First-principles data

Compound & Symmetry & Case & Method & Remark & Result \\
\hline
gaseous SnMe3(NHMe) & - & name: trimethyl(methylamido)tin & B2GP-PLYP-D3(BJ)//ωB97X-D3(BJ) & not checked against measurements & vertical ionization energy 8.11 eV; adiabatic ionization energy 7.42 eV \\
NH₂/H-terminated AlN(101̄0) (one NH₂ on each surface Al, one H on each surface N) & - & band of the C-H stretch of CH3 bonded to N (the highest in wavenumber of 3 such; one mode per cell) at the reacting site after the step N-H* + Hf(NEtMe)4 → N-Hf(NEtMe)3* + HNEtMe, supercell cross-section 0.9 nm² & r2SCAN+rVV10 & the product may have lower forms & mean length of the stretching bonds 1.088 Å \\
near-interface V_N, Si₃N₄ on the polar faces of Al₀.₂₅Ga₀.₇₅N & - & Al₀.₂₅Ga₀.₇₅N(0001̄)/a-Si₃N₄, N face, interface 2, 1.8 Å into a-Si₃N₄, site coordinated by 3 Si & HSE06 & one site in one model; the carrier is trapped on other atoms nearby; this method missed its lab check & effective correlation energy U (charge +1) 1.32 eV; effective correlation energy U (charge 0) -1.44 eV \\
methylated amorphous SiO2 (a model of SiOCH), with 2.8 Si-CH3 and 1.4 OH per nm² & - & inhibitor layer of butylamine (bound by BuNH2 + OH* → C4H10N* + H2O), 1.45 nm² cell & rev-vdW-DF2//r2SCAN+rVV10 & r2SCAN+rVV10 missed its lab check on layers' densities and losses; another form might fill its gaps; one patch of a glass that a learned potential made; the slab may have a lower form; this layer may not form & reaction energy per added molecule (from 0 to 0.7 per nm²) 0.07 eV; reaction energy per added molecule (from 0.7 to 1.4 per nm²) 1.14 eV \\
bare Ir(111) surface & - & N atom (in C4H13NSi2; bonded to H and 2 Si, and to Ir of the surface) of reacted SiMe3(NHSiMe3) (split into C4H13NSi2 (on Ir) and 2 × CH3 (on Ir)), surface coverage 0.98 nm⁻² & r2SCAN ΔSCF on r2SCAN+rVV10 geometries & not checked against measurements; other products may be lower & core-level N 1s binding-energy shift (relative to N bonded to H and 2 Si in gaseous SiMe3(NHSiMe3), after adding the adsorbate-free surface's work function) 0.46 eV; initial-state part of the N 1s shift (relative to N bonded to H and 2 Si in gaseous SiMe3(NHSiMe3), after adding the adsorbate-free surface's work function) 3.19 eV; final-state (screening) part of the N 1s shift (relative to N bonded to H and 2 Si in gaseous SiMe3(NHSiMe3), after adding the adsorbate-free surface's work function) -2.73 eV \\
gas-phase reaction ZrI → Zr + I & - & - & PBE0-D3(BJ) & spin-orbit coupling is treated only roughly & Zr-I distance to the leaving ligand in the reactant 2.719 Å; total Wiberg-Mayer bond order to the leaving ligand 1.10; relaxed force constant of the bond that breaks 140 N/m; Bader charge on the leaving ligand in the reactant -0.63 e; electronic dissociation energy to unrelaxed fragments 378 kJ/mol \\
Al(CH3)ClI adsorbed on Al/Sc-terminated Al3Sc(111) & - & - & RPBE//rev-vdW-DF2 & the same calculation in rev-vdW-DF2 missed its lab check on binding energies; some starts fell apart, so it may be short-lived & harmonic free energy of adsorption at 10 Pa (200 °C) 0.28 eV; harmonic free energy of adsorption at 10 Pa (300 °C) 0.55 eV; harmonic free energy of adsorption at 10 Pa (400 °C) 0.81 eV \\
isolated Au adatom on Ti(0001) & - & - & transition-state theory on r2SCAN+rVV10 with PBEsol's prefactor & this method missed its lab check on barriers & rate per path of hopping in the easiest direction (25 °C) 3.6e+10 s⁻¹; rate per path of hopping in the easiest direction (100 °C) 7.7e+10 s⁻¹ \\
short-circuited Mo(110)/Pca2_1-Hf₀.₅Zr₀.₅O₂(001)/Mo(110) heterostructure & - & 8 cation planes thick, ordered alloy, bcc Mo strained to fit the film, abrupt single-domain model, polarization counted from cubic fluorite, with Nb in place of all the outermost cations and 1/2 O added for each outermost cation at its top interface, polarized away from the top interface, at the interface that the polarization points toward & r2SCAN+rVV10 & not checked against measurements; the film reconstructed here & areal density of contacts from the film's Zr to the electrode's Mo 13.9 per nm²; shortest length of contacts from the film's Zr to the electrode's Mo 2.81 Å; mean length of contacts from the film's Zr to the electrode's Mo 3.19 Å \\
a vacancy of S beside a vacancy of S across the layer in free-standing monolayer 2H-WS2 & - & - & dielectric-dependent range-separated hybrid r2SCAN & - & most stable charge with Fermi level in mid gap 0.00 e; highest stable charge 0.00 e; lowest stable charge -1 e \\
Ge-alloyed polar Pca2₁ ZrO₂ with Ge on 6.25% of cation sites & - & ε = 0% (biaxial), (001) film, Zr₃₀Ge₂O₆₄ SQS supercell, uniform P reversal along the tetragonal-mediated path & r2SCAN+rVV10 & - & mean travel of the anions relative to the cations 0.473 Å; effective charge of an anion over its travel -1.94 e \\
a-In–Ga–Zn–O with cation ratio In:Ga:Zn = 2:2:1 & - & O atom (neighbours Ga at 1.85 Å (which has 4 O), Ga at 1.85 Å (4 O), In at 2.15 Å (5 O)), defect-free quenched configuration #4 & LAK ΔSCF on r2SCAN geometries & not checked against measurements; a learned potential made the glass & core-level O 1s binding-energy shift (relative to its element's mean in the defect-free film) 0.36 eV \\
Mn-doped monoclinic HfO₂ (P21/c) with Mn on 6.25% of cation sites and charge-compensating vacancies on 3.12% of O sites & - & zero stress, one Hf₃₀Mn₂O₆₂ special quasirandom structure (SQS) & r2SCAN+rVV10 & - & mean Bader charge of Mn 1.52 e; mean Bader charge of Hf 2.72 e; mean Bader charge of O -1.36 e \\
gas-phase abstraction Pt(MeCp)(CH3)3 + NH2 → Pt(cyclo[C(CH2)CHCHCHCH])(CH3)3 + NH3 & - & - & PBE0-D3(BJ)//ωB97X-D3(BJ) & the same calculation in ωB97M-V missed its lab check on activation energies & activation enthalpy at 298 K (from separated reactants, doublet path) 9.3 kJ/mol \\
SiPh(OMe)3 adsorbed on bare RuO2(110) & - & molecular adsorption, coverage 0.85 nm⁻² & r2SCAN+rVV10 & this method missed its lab check; the slab's magnetism is unchecked; the slab's magnetism is probably much exaggerated; at best metastable, as a reacted form is lower in r2SCAN+rVV10 & adsorption energy (negative if bound) -2.71 eV \\
amorphous HfO₂ film surface with an areal OH density of 6.7/nm² & - & tetrakis(dimethylamido)hafnium adsorbed on a full inhibitor layer of hexamethyldisilazane (bound by SiMe3(NHSiMe3) + H* → SiC3H9* + SiC3H11N; 2.5 per nm²), less one molecule per cell,, simulation cell cross-section 1.19 nm² & transition-state theory on HSE06-D3(BJ)//r2SCAN+rVV10 & not checked against measurements; one patch of a glass that a learned potential made; with estimated vibrations & Arrhenius activation energy of molecular desorption (250 °C) 1.11 eV; log10 of the rate constant of molecular desorption in s⁻¹ (150 °C) 5.9; log10 of the rate constant of molecular desorption in s⁻¹ (250 °C) 8.4; log10 of the rate constant of molecular desorption in s⁻¹ (350 °C) 10.1 \\
InGaZnO₄ in the amorphous phase & - & Zn atom (bonded to 5 O; 3.86 Å from the defect) at an O vacancy (charge 0; the missing O was bonded to 1 In and 2 Ga; nearest metals Ga at 1.9 Å, In at 2.2 Å, Ga at 3.0 Å, In at 3.0 Å and Zn at 3.5 Å) & HSE06 on r2SCAN geometries & such values missed their lab check; a learned potential made the glass; includes a lasting rearrangement of the glass & quadrupole coupling C_Q of ⁶⁷Zn 20.9 MHz \\
the aqueous equilibrium [Ru(H2PO4)(H2O)5]²⁺ + H2PO4⁻ ⇌ [Ru(H2PO4)2(H2O)4]⁺ + H2O & - & ligand, in any protonation state: phosphate & r2SCAN-D4/SMD//B3LYP-D4 with 12 explicit outer waters & the same calculation in ωB97M-V/SMD missed its lab check; the method's mean absolute error on like measurements is 1.9 log units & log10 of the binding constant at 25 °C 2.0 \\
β-gallia & C2/m, no. 12 & substitutional molybdenum on the gallium site (MoGa), 4i Wyckoff site, 4 O neighbours, mean distance 1.85 Å & HSE06 & - & distance from the Mo atom to its nearest neighbour, O (charge +3) 1.74 Å; displacement of the Mo atom from the lattice site (charge +3) 0.04 Å; distance from the Mo atom to its nearest neighbour, O (charge +2) 1.79 Å; displacement of the Mo atom from the lattice site (charge +2) 0.17 Å; distance from the Mo atom to its nearest neighbour, O (charge +1) 1.85 Å; displacement of the Mo atom from the lattice site (charge +1) 0.29 Å \\
SiC (4H polytype, (0001) surface, one H bound to each top Si) & - & reaction Si-H* + Hf(NMe2)4 → Si-Hf(NMe2)3* + HNMe2 (Hf(NMe2)4 = tetrakis(dimethylamido)hafnium), simulation cell cross-section 0.98 nm² & optB88-vdW//r2SCAN+rVV10 & r2SCAN+rVV10 missed its lab check on barriers; from a constrained structure, not a true saddle; on the hexagonally stacked one of this polytype's two terraces & activation barrier (from the adsorbed state) 0.95 eV; transition-state energy (relative to the separated reactants) 0.12 eV \\
In-doped Al(111) (one substitutional dopant, site 4.7 Å below the surface) & - & - & r2SCAN+rVV10 on rescaled rev-vdW-DF2 geometries & the same calculation in rev-vdW-DF2 missed its lab check on pure metals & substitution energy (In taken from gaseous InH3 minus 3/2 H2, Al returned to solid Al) -1.22 eV \\
reaction Rh(EtCp)(cod)(g) + 39/2 H2(g) → Rh(s) + 15 CH4(g) & - & cod: 1,5-cyclooctadiene & optB88-vdW//rev-vdW-DF2 & this method missed its lab check, putting depositions too far uphill & electronic reaction energy -14.99 eV; reaction free energy with each gas at 1 bar (200 °C) -10.25 eV; reaction free energy with each gas at 1 bar (300 °C) -9.84 eV; reaction free energy with each gas at 1 bar (400 °C) -9.35 eV \\
clean TiN (100) facet & - & reaction [C6H5S]* + Ru(tmm)(CO)3 → [C6H5S]Ru(tmm)(CO)2* + CO (Ru(tmm)(CO)3 = tricarbonyl(trimethylenemethane)ruthenium) at a full inhibitor layer of benzenethiol (bound by PhSH → C6H5S* + ½ H2; 2.8 per nm²), 1.78 nm² periodic slab, gas held at 10 Pa & transition-state theory on r2SCAN+rVV10 & not checked against measurements; a higher saddle may lie on the way; a spectator ligand has slipped on or left its metal; an unconfirmed saddle; with estimated vibrations & log10 of the reverse rate constant in s⁻¹ (250 °C) 4.2; log10 of the reaction probability per collision (250 °C) -16.0 \\
Hf(N(CH3)2)2(NH) adsorbed on Hf/N-terminated HfN(100) & - & - & optB88-vdW//rev-vdW-DF2 & the same calculation in rev-vdW-DF2 missed its lab check; the program warned about an electronic state & formation energy (against Hf(s), CH4(g), NH3(g) and H2(g)) -0.86 eV \\
HCl adsorbed on Si/Ti-terminated Ti5Si3(0001) & - & - & r2SCAN+rVV10//rev-vdW-DF2 & the same calculation in rev-vdW-DF2 missed its lab check; run without spin, with rev-vdW-DF2's change with spin added; the program warned about an electronic state & adsorption energy (negative if bound) -0.53 eV \\
InF3(01-12) & - & reaction InCl* + 2 F* → In vacancy + InF2Cl(g) at a top In atom (originally bonded to 6 F), 1.17 nm² cell & ωB97M-V//r2SCAN+rVV10 & not checked against measurements & desorption energy of the etch product 4.55 eV \\
the reaction Rh(C2H4)2Cp(g) + 2 Al(CH3)3(g) → RhAl(s) + AlCp(g) + 3/2 CH2CHCCH(g) + 2 C2H4(g) + 6 H2(g) & - & - & r2SCAN+rVV10//rev-vdW-DF2 & this method missed its lab check, putting depositions too far uphill & electronic reaction energy 6.23 eV; reaction free energy with each gas at 1 bar (200 °C) 0.89 eV; reaction free energy with each gas at 1 bar (300 °C) 0.01 eV; reaction free energy with each gas at 1 bar (400 °C) -0.88 eV \\
Ge(111) with a single hydrogen atom chemisorbed on each first-layer germanium atom & - & etch step (*Ge)3GeH + HF(g) + NH3(g) → (*Ge)3GeF + H2(g) + NH3(g) (HF replacing H, with NH3 as the proton's relay), supercell cross-section 1.25 nm² & transition-state theory on HSE06-D3(BJ)//r2SCAN+rVV10 & r2SCAN+rVV10 missed its lab check on barriers & log10 of the rate constant of crossing the barrier in s⁻¹ (from the adsorbed state, 25 °C) -10.5; log10 of the rate constant of crossing the barrier in s⁻¹ (from the adsorbed state, 250 °C) -1.0; log10 of the rate constant of crossing the barrier in s⁻¹ (from the adsorbed state, 600 °C) 4.0 \\
platinum cluster (n = 2) on a bare TaC(100) substrate & - & most stable three-dimensional or standing geometry & r2SCAN+rVV10 & - & shortest Pt-Pt distance within the cluster 2.33 Å; shortest distance to a surface C atom 1.98 Å; net Bader charge on the cluster -0.86 e; net Hirshfeld spin moment on the cluster 0.0 μB; adhesion energy against the free cluster frozen in this shape (positive if bound) 5.30 eV \\
amorphous In-Ga-Zn oxide (In:Ga:Zn = 4:2:3) & - & O atom (bonded to 1 In, 1 Ga and 1 Zn; 3.58 Å from the defect) at an O vacancy (charge 0; the missing O was bonded to 2 In and 2 Zn; nearest metals In at 1.7 Å, In at 2.2 Å, Zn at 2.2 Å, Zn at 2.6 Å and In at 3.4 Å) & r²SCAN & not checked against measurements; a learned potential made the glass; with the core hole its sign may differ & initial-state O 1s binding-energy shift (relative to its element's mean in the defect-free film) -0.28 eV; initial-state O 1s binding-energy shift (relative to the same atom without the defect) -0.31 eV \\
fcc Ir(111) / 6 atomic planes of Ta-terminated anti-CdI2-type Ta2N(0001) / fcc Ir(111) junction & - & layers given from bottom to top, coincidence supercell of 9:7:9 surface cells, strain ≤ 0.2%, close-packed directions rotated by 19° then 19° from one crystal to the next, both leads in the same orientation & PBEsol & the same calculation in r2SCAN missed its lab check; an idealized interface & work of adhesion (between the Ta2N and the upper Ir) 6.07 J/m² \\
the reaction CH3CH2OH* → CH3CH2O* + H* on Mo(110) precovered with 10.7 F per nm² & - & 1.12 nm² cell & r2SCAN+rVV10//rev-vdW-DF2 & not checked against measurements; the layer has a lower arrangement that the search missed & reaction energy (each species adsorbed separately) -1.24 eV \\